At the PET-MAD, on structures that it relaxed and DFT didn't level, the (1 0 3) face of LaNi2Ga5 (space group Immm, #71) (remark: on (103), with the saddle 0.62 eV below the gas) shows a barrier to splitting gaseous H2S by a learned potential, which relaxed the structures of 0.00 eV.
According to PET-MAD, on structures that it relaxed and DFT didn't, the (1 0 0) face of V11Ge8 (space group Pnma, #62) (remark: on (100), with the saddle 1.08 eV below the gas) has a barrier to splitting gaseous H2S by a learned potential, which relaxed the structures of 0.00 eV.
At the PET-MAD, on structures that it relaxed and DFT didn't level, the (11-20) surface of Ag3AsSe3 (space group R3c) (remark: on (11−20)) shows a barrier to splitting gaseous H2S by a learned potential, which relaxed the structures of 0.00 eV.